First-principles data

formula  case  method  remark  result
one NH3 molecule on free-standing monolayer 1H-MoS2 with a hole of one ring (three Mo and three S columns)  -  r2SCAN+rVV10  r2SCAN+rVV10 missed its lab check on the few such cases measured; the empty sheet may be in a higher spin state; one such state, which may not be the lowest  energy relative to the free gas when chemisorbed -2.17 eV
one H2S molecule on free-standing graphene with a six-atom pore (one ring)  -  rev-vdW-DF2 on r2SCAN+rVV10 geometries  r2SCAN+rVV10 missed its lab check on the few such cases measured; one such state, which may not be the lowest  dissociative adsorption energy E_ads,diss, referenced to the gas-phase molecule -9.71 eV
one Ne atom on free-standing graphene with a single C vacancy  -  r2SCAN+rVV10  r2SCAN+rVV10 missed its lab check on the few such cases measured; a lower path may be missing  permeation TS energy (gas-phase reference) 6.70 eV; permeation barrier from the physisorbed state 6.76 eV
single neon atom on a suspended single-layer 1H-WSe2 membrane with one selenium atom missing from its upper side  -  HSE06-D3(BJ) on r2SCAN+rVV10 geometries  r2SCAN+rVV10 missed its lab check on the few such cases measured; new bonds form within the sheet  E_ads at the in-pore minimum (free-gas reference, negative if exothermic) 2.44 eV
single O2 molecule on a free-standing h-BN monolayer containing a ten-atom hole of two fused rings, with one H on each of its 8 rim atoms  the relaxed defect's two sides differ, and one is called the upper  r2SCAN+rVV10  r2SCAN+rVV10 missed its lab check on the few such cases measured; bonds of the sheet break open; the molecule pulls one of the sheet's atoms from its place; one such state, which may not be the lowest  energy relative to the free gas when chemisorbed -2.07 eV